Computed values

Q: What does GGA-PBEsol give for tetragonal ordered Hf0.5Zr0.5N [P4mm] (-2% biaxial strain in the (001) plane) (remark: doubtful)?
A: The E_strained − E_unstrained is 22.00 meV atom⁻¹.

Task: estimate the GGA-PBEsol result for monoclinic Al3GaIn2N6 [Cm] (+3% shear strain between [100] and [010]).
Answer: E_strained − E_unstrained 2.749 meV atom⁻¹ and shear stress component 2.417 GPa

Q: What does PET-MAD-S 1.6+D3(BJ) (machine-learned potential) give for Ba3Y2S6 [I4/mmm] (+2.25% shear strain between [100] and [001])?
A: The E_strained − E_unstrained is 0.617 meV atom⁻¹ and the shear stress component is 0.287 GPa.

Q: What does PET-MAD-S 1.6+D3(BJ) (machine-learned potential) give for wolframite-type TaScO4 (-1.5% biaxial strain in the (001) plane)?
A: The E_strained − E_unstrained is 5.251 meV atom⁻¹ and the ⟨σ∥⟩ (tension positive) is -4.975 GPa.

Task: estimate the GGA-PBE result for a sheet of BiSbS3 (+1.5% biaxial strain in its plane).
Answer: E_strained − E_unstrained 3.404 meV atom⁻¹ and average in-plane stress (tensile positive) 1.348 N/m

Q: What does GGA-PBE give for tetragonal ordered ZnS0.5Te0.5 [P-4m2] (-2% biaxial strain in the (001) plane)?
A: The E_strained − E_unstrained is 4.798 meV atom⁻¹ and the ⟨σ∥⟩ (tension positive) is -1.566 GPa.

Q: What does PET-OMat-S (machine-learned potential) give for MgCd2Hg3Se6 [P3m1] (+3% uniaxial strain along [1-100])?
A: The E_strained − E_unstrained is 3.592 meV atom⁻¹ and the tension-positive uniaxial stress is 1.307 GPa.

Q: What does GGA-PBEsol give for an isolated sheet of CrVCl6 (-1% uniaxial strain in its plane, at right angles to a shortest lattice vector) (remark: doubtful: the cells may differ in a second way, such as a distortion that only some of them made, so their differences needn't come from the stated change)?
A: The E_strained − E_unstrained is -0.334 meV atom⁻¹ and the uniaxial stress as force per unit width (positive for tension) is -0.195 N/m.

Task: estimate the r²SCAN result for hexagonal Ga2InN3 [P63mc] (+3% uniaxial strain along [11-20]).
Answer: E_strained − E_unstrained 7.673 meV atom⁻¹ and tension-positive uniaxial stress 6.454 GPa

Task: estimate the SevenNet-l3i5 (machine-learned potential) result for Co3Ni5Si8 [Pm] (-2% uniaxial strain along [001]).
Answer: E_strained − E_unstrained 0.992 meV atom⁻¹ and tension-positive uniaxial stress -1.204 GPa

Q: What does SevenNet-0 (machine-learned potential) give for tetragonal Y2SrSi2 [P4mm] (+2% uniaxial strain along [001]) (remark: doubtful: it relaxed to a cell whose proportions differ from the given one's by over 8%)?
A: The E_strained − E_unstrained is 1.522 meV atom⁻¹ and the tension-positive uniaxial stress is 0.688 GPa.

Q: What does Tersoff (force field) give for alpha-quartz SiO2 (+1.2% uniaxial strain along [0001])?
A: The E_strained − E_unstrained is 0.420 meV atom⁻¹ and the tension-positive uniaxial stress is 0.822 GPa.

Task: estimate the MACE-MPA-0 (machine-learned potential) result for NiAg11Sn3Sb [Pm] (-2% biaxial strain in the (100) plane).
Answer: E_strained − E_unstrained 3.423 meV atom⁻¹ and ⟨σ∥⟩ (tension positive) -1.472 GPa

Task: estimate the GFN1-xTB (tight binding) result for In6P5As [Pm] (+1% biaxial strain in the (001) plane).
Answer: E_strained − E_unstrained 1.669 meV atom⁻¹ and ⟨σ∥⟩ (tension positive) 1.044 GPa

Task: estimate the rigid-ion Morse (force field) result for tetragonal Ti2CaBaO6 [P4mm] (-3% biaxial strain in the (001) plane) (remark: doubtful: it relaxed to a cell whose proportions differ from the given one's by over 8%).
Answer: E_strained − E_unstrained 19.34 meV atom⁻¹ and ⟨σ∥⟩ (tension positive) -8.965 GPa

Task: estimate the PET-OMat-S (machine-learned potential) result for trigonal Pb2TlIr2 [P-3m1] (+1.2% uniaxial strain along [0001]).
Answer: E_strained − E_unstrained 0.318 meV atom⁻¹ and tension-positive uniaxial stress 0.405 GPa

Task: estimate the r2SCAN+D3(BJ) result for monoclinic BiSbSeTe2 [Cm] (-2.4% uniaxial strain along [100]).
Answer: E_strained − E_unstrained 1.558 meV atom⁻¹ and tension-positive uniaxial stress -0.648 GPa

Task: estimate the rev-vdW-DF2 result for ScGe2BiSe5 [P3m1] (+1% biaxial strain in the (0001) plane).
Answer: E_strained − E_unstrained 1.106 meV atom⁻¹ and ⟨σ∥⟩ (tension positive) 0.739 GPa

Task: estimate the GGA-PBEsol result for trigonal Zn3HgS2Te2 [P3m1] (-1% biaxial strain in the (0001) plane).
Answer: E_strained − E_unstrained 1.703 meV atom⁻¹ and ⟨σ∥⟩ (tension positive) -1.007 GPa

Q: What does PBE+D3(BJ) give for monoclinic PtZrS4 [P2/m] (-4.5% uniaxial strain along [010])?
A: The E_strained − E_unstrained is 19.79 meV atom⁻¹ and the tension-positive uniaxial stress is -7.116 GPa.

Task: estimate the PET-OMat-S (machine-learned potential) result for NaY2FeO6 [R-3] (+1.5% uniaxial strain along [0001]).
Answer: E_strained − E_unstrained 1.079 meV atom⁻¹ and tension-positive uniaxial stress 1.839 GPa

Task: estimate the GFN1-xTB (tight binding) result for Bi2Se [P-3m1] (+3% biaxial strain in the (10-10) plane) (remark: doubtful: the cells may differ in a second way, such as a distortion that only some of them made, so their differences needn't come from the stated change).
Answer: E_strained − E_unstrained -11.02 meV atom⁻¹ and ⟨σ∥⟩ (tension positive) 2.087 GPa

Task: estimate the rev-vdW-DF2 result for rhombohedral Li2HCl [R-3m] (+1% uniaxial strain along [1-100]).
Answer: E_strained − E_unstrained 0.161 meV atom⁻¹ and tension-positive uniaxial stress 0.391 GPa

Task: estimate the PET-OMat-S (machine-learned potential) result for Ga6AlSb7 [R3m] (+2.4% uniaxial strain along [0001]).
Answer: E_strained − E_unstrained 4.481 meV atom⁻¹ and tension-positive uniaxial stress 1.955 GPa